Calculated properties

Q: What does HSE06 on r²SCAN geometries give for an O atom (bonded to 2 In and 1 Zn; 2.88 Å from the defect) at an O vacancy with one H 2.2 Å away (charge -1; as H on metal; the missing O was bonded to 1 In, 1 Ga and 2 Zn; the metals nearest to the vacant site are Zn at 1.4 Å, Ga at 1.5 Å, Zn at 2.0 Å, In at 2.4 Å and Zn at 3.4 Å) in non-crystalline In–Ga–Zn oxide with [In]:[Ga]:[Zn] = 4:2:3 (remark: such values missed their lab check; a learned potential made the glass; it may ionize in a larger cell; metals trap two of the electrons, and in HSE06 such forms are almost never as stable as charge +1)?
A: The ¹⁷O quadrupole coupling constant (C_Q) is 4.73 MHz.

Q: What does LAK on r²SCAN geometries give for an In atom (bonded to 5 O; 2.82 Å from the defect) at an O vacancy (charge 0; the missing O was bonded to 3 In and 1 Ga; nearest metals Ga at 1.5 Å, In at 2.2 Å, In at 2.2 Å, In at 2.8 Å and In at 3.6 Å) in non-crystalline In–Ga–Zn oxide with [In]:[Ga]:[Zn] = 10:1:1 (remark: such values missed their lab check, which had only other elements; a learned potential made the glass; the structure isn't a minimum in HSE06; includes a lasting rearrangement of the glass; the sign means little, as η is near 1)?
A: The ¹¹⁵In nuclear quadrupole coupling constant (C_Q) is 196 MHz.

Q: What does PBE0-D3(BJ)//ωB97X-D3(BJ) give for the product complex of the gas-phase protolysis W((CH3)3CN)2(N(CH3)2)2 + HCOOH → W((CH3)3CN)2(N(CH3)2)(HCOO) + HN(CH3)2 (singlet) (remark: not checked against measurements)?
A: The ΔH(298 K) relative to separated reactants is -98.5 kJ mol⁻¹.

Task: estimate the RPBE + harmonic transition-state theory on rescaled rev-vdW-DF2 geometries and vibrations result for subsurface N migration toward the (100) surface of Rh (surface coverage of 10.4 N atoms per nm², 6 per supercell, most weakly adsorbed atom going from its most favorable site no deeper than 2.15 Å to its most favorable surface site, the rest left on the surface) (remark: not checked against measurements; a whole plane shifted sideways, so it may depend on the slab's size; metastable, as a structure with one of the layer's atoms under the surface lies lower; a lower route may have been missed).
Answer: log₁₀ rate constant (s⁻¹) at 200 °C 9.6, log₁₀ rate constant (s⁻¹) at 300 °C 10.2 and log₁₀ rate constant (s⁻¹) at 400 °C 10.7

Task: estimate the r²SCAN-D4/SMD//B3LYP-D4 result for the aqueous cleavage of the Ge-Si bond of GeH-Si at a corner of a ten-atom cage cut from silicon and capped with H, as on a (111) face, with Si elsewhere (a cluster model of SiGe) by OH⁻ (direct mechanism with no adduct intermediate, 3 additional explicit waters, etchant concentration 1 mol/L) (remark: this method missed its lab check).
Answer: G(TS1) − G(separated reactants) for Ge-O formation and Ge-Si cleavage at 25 °C 119.1 kJ mol⁻¹

Task: estimate the HSE06 result for vanadium incorporated on the germanium sublattice in rutile germanium oxide in No. 136 (lowest-energy configuration for each charge state) (remark: not checked against measurements).
Answer: relaxation volume of the defect with charge 0 1.2 Å^3

Q: What does rev-vdW-DF2 give for C2H6/ScSi(010) (Sc/Si-terminated, axis convention c < a < b)?
A: The ΔZPVE on adsorption is 0.02 eV, the q_Bader(ads) is -0.10 e, the adsorption-induced work function change at a coverage of one adsorbate per 1.16 nm² is -0.24 eV and the harmonic ν_max of the adsorbate is 3016 cm^-1.

Task: estimate the r²SCAN ΔSCF result for the nearest metal to an H on metal at an O vacancy holding one H (charge -1; with two electrons trapped on metals) in non-crystalline In–Ga–Zn oxide with [In]:[Ga]:[Zn] = 5:1:6 (remark: not checked against measurements; a learned potential made the glass; most sites may ionize in a larger cell; some sites aren't minima in HSE06; some sites include a lasting rearrangement of the glass; most sites are probably less stable than at charge +1).
Answer: 1-standard-deviation spread of the Zn 2p XPS chemical shift over the 13 sites at which that atom is zinc 0.19 eV

Task: estimate the r²SCAN+rVV10 result for Hf(MeCp)2Me(OMe) adsorbed on bare β-Mo2N(001) (intact molecule, surface coverage 0.69 nm^-2) (remark: partly dissociated, with a bond stretched by over 18%; the surface is metastable, as it has a lower form).
Answer: shortest bond from adsorbate Hf to surface Mo 2.91 Å, shortest bond from adsorbate Hf to surface N 2.37 Å and largest change in Hf-C bond length on adsorption 1.754 Å

Task: estimate the r²SCAN+rVV10 result for the band of the Mo-C stretch of CH2 bonded to C and Mo (one mode per cell) at the reacting site after the step O-MoCl4* + AlEt3 → O-MoEtCl3* + AlEt2Cl (earlier: MoCl5 binds at O-H and loses Cl as HCl) on (101) surface of α-cristobalite SiO2 with 4.9 Q³ silanols/nm² (supercell cross-section 1.6 nm²) (remark: not checked against measurements; the product may have lower forms).
Answer: IR intensity per cell from the dynamic dipole normal to the surface 3.9 km/mol

Task: estimate the BEEF-vdW on rescaled rev-vdW-DF2 geometries result for C54-TiSi2(131), Si/Ti termination, with N in a subsurface interstitial site (a < b < c, areal density 1.4 N nm⁻², lowest-energy site no deeper than 2.15 Å) (remark: the same calculation in rev-vdW-DF2 missed its lab check on pure metals).
Answer: nitrogen absorption energy (gas reference: NH3 minus 3/2 H2, negative for exothermic uptake) 0.83 eV and energy relative to adsorbed N 1.48 eV

Q: What does r²SCAN on HSE06 geometries give for the silicon-aluminum pair (Si_Hf–Al_Hf) in monoclinic hafnium dioxide (charge 0, spin 1/2, about C1 symmetry, nucleus: O with 4 Hf at 2.14 to 2.32 Å, 2.49 Å from the atom with the most spin) (remark: a lower, rearranged state exists)?
A: The ¹⁷O CQ is -0.85 MHz and the atomic spin population (Voronoi partitioning) is 0.047 electrons.

Q: What does HSE06 on r²SCAN geometries give for a Ga atom (bonded to 4 O; 3.85 Å from the defect) at interstitial H (charge -1; as a hydroxyl; nearest metals Ga at 2.4 Å, Ga at 2.4 Å, Ga at 2.6 Å, Ga at 2.6 Å and Ga at 2.6 Å) in Ga2O3 in the amorphous phase (remark: such values missed their lab check; a learned potential made the glass; metals trap two of the electrons; includes a lasting rearrangement of the glass)?
A: The ⁷¹Ga C_Q is -19.9 MHz.

Q: What does harmonic transition-state theory on optB88-vdW//rev-vdW-DF2 give for the reaction Ru(CH2CHCH2)2(cod)* → Ru(CH2CHCH2)(CH2CCH2)(cod)* + H* on Ru(0001) precovered with 1.9 CH2CHCH2 per nm² (1.59 nm² cell, cod: 1,5-cyclooctadiene) (remark: the same calculation in rev-vdW-DF2 missed its lab check on clean surfaces' barriers; may be too fast, as any rise to the separated fragments isn't counted)?
A: The log10 of the forward rate constant in s⁻¹ at 200 °C is 6.1, the log10 of the forward rate constant in s⁻¹ at 300 °C is 7.4 and the log10 of the forward rate constant in s⁻¹ at 400 °C is 8.4.

Task: estimate the HSE06 result for interstitial O near the interface of SiO2 on 4H-SiC(11-20) (1.1 Å into the 4H-SiC from interface 2, bonded to 2 Si at charge 0, bonded to 2 Si at charge -2, Fermi level at the VBM of 4H-SiC, against O2 molecules) (remark: one site in one model; its rebonding leaves an atom further out short of a bond; not converged with the cell's size; its depth differs with its charge; not checked against measurements).
Answer: formation energy of the -2 charge state 4.56 eV

Task: estimate the BEEF-vdW on rev-vdW-DF2 geometries result for an ordered monolayer of the phosphonic acid C4H11O3P (R-PO(OH)2 → RPO3H* + H*, R = butyl, H* on a surface anion) on bare AlN(10-10) (remark: not checked against measurements; a small difference, which magnifies errors; at one density or more, protons moved, so the layer isn't quite the equation's product; at one density or more, the molecules pull a cation off the surface, and may etch it).
Answer: reaction energy ΔEr per molecule inserted into the monolayer (from 3.24 to 4.32 molecules/nm², negative if downhill) -2.9 eV

Q: What does r²SCAN-D4//ωB97X-D3(BJ) give for an intermediate species in the vapor-phase ligand exchange of TaCl5 with Ga(CH3)3 producing Ta(CH3)Cl4 and Ga(CH3)2Cl (in the singlet state, with the new bonds and those yet to be cleaved) (remark: not checked against measurements)?
A: The ΔH(298 K) relative to separated reactants is -46.5 kJ mol⁻¹.

Q: What does PBEsol give for a free-standing 1.19 nm thick (0001) film of Co (cobalt metal) in No. 194 (6 atomic layers thick, top surface covered by an ordered chlorine overlayer at 9.6 atoms nm⁻²) (remark: this method missed its lab check on elements' work functions)?
A: The mean work function φ (upper and lower surfaces) is 4.86 eV.

Task: estimate the HSE06//r²SCAN+rVV10 result for 4H-SiC(0001) (top Si atoms each bonded to one H) after replacing 3.1 H/nm² with I (0.98 nm^2 surface supercell) (remark: on the hexagonally stacked one of this polytype's two terraces; r2SCAN+rVV10 missed its lab check on level shifts).
Answer: highest occupied state of the slab's upper half relative to the vacuum level -7.07 eV and E_LUMO − E_vac for the upper half of the slab -3.42 eV

Task: estimate the HSE06 result for Y on Al's site next to interstitial O in alpha-Al2O3 in R-3c (charge -1, spin 1/2, about C1 symmetry, nucleus: O with 4 Al at 1.85 to 1.98 Å, 2.23 Å from the atom with the most spin) (remark: this charge is never the stable one).
Answer: isotropic ¹⁷O hyperfine constant A_iso -22.2 MHz, axial component of the ¹⁷O hyperfine tensor, (A∥ − A_iso)/2 -6.09 MHz, ¹⁷O CQ 2.13 MHz, quadrupole asymmetry parameter 0.70, atomic spin population (Voronoi partitioning) 0.033 electrons and Ns↑ − Ns↓ in the atom's PAW sphere 0.003 electrons

Q: What does r²SCAN with half a core hole give for an O atom (neighbours Zn at 1.92 Å (which has 4 O), Zn at 1.97 Å (4 O), Ga at 2.03 Å (5 O), In at 2.23 Å (6 O)) in non-crystalline In–Ga–Zn oxide with [In]:[Ga]:[Zn] = 1:3:6 (defect-free quenched configuration #5, spectral broadening 1 eV, measured ZnO peak used as the energy calibration standard) (remark: not checked against measurements; a learned potential made the glass)?
A: The cross-section at the top of the only O K-edge NEXAFS peak is 1.12 Mb.

Task: estimate the PBEsol ΔSCF on HSE06 geometries result for a Hf atom (bonded to 6 O at 2.00 to 2.27 Å; 3.1 Å from the defect's centre; 4.4 Å into the amorphous HfO2 from the interface) at an O vacancy (charge +2; 5.5 Å into the amorphous HfO2 from the interface) in a stack of a-HfO2 on a-In3GaZn2O8 (remark: atoms' shifts narrowly missed their lab check; one small model of the interface; includes a wider rearrangement of the stack; atoms move off their sites; the frozen core made Hf's shifts 21% too large in test molecules; not converged with the cell's size).
Answer: Hf 4f binding energy shift relative to the average inside the defect-free amorphous HfO2 0.42 eV and Hf 4f initial-state shift with respect to the average binding energy in the interior of the amorphous HfO2 without the defect 0.41 eV

Q: What does PBEsol ΔSCF on r²SCAN+rVV10 geometries give for a Br atom (bonded to 3 Y of the surface) of reacted HBr (split into Br (on Y) and H (on O)) on bare bixbyite Y2O3(111) (coverage 0.52 per nm²) (remark: its lab check passed, but had no case like this; other products may be lower)?
A: The Br 3d5/2 binding energy (referenced to the vacuum level of the adsorbate-free surface, calibrated to one measured line) is 73.78 eV.

Task: estimate the PBEsol on HSE06 geometries result for palladium incorporated on the gallium sublattice (Pd_Ga) in GaP (gallium(III) phosphide) (charge 0, spin 3/2, about Td symmetry, nucleus: Ga with 4 P at 2.36 to 2.37 Å, 3.84 Å from the atom with the most spin, mean of 12 alike) (remark: the ground state is unsure; the isotropic part lacks core polarization).
Answer: A_iso(⁶⁹Ga) 10.9 MHz and axial hyperfine coupling constant b of ⁶⁹Ga (with A∥ = a + 2b) 1.80 MHz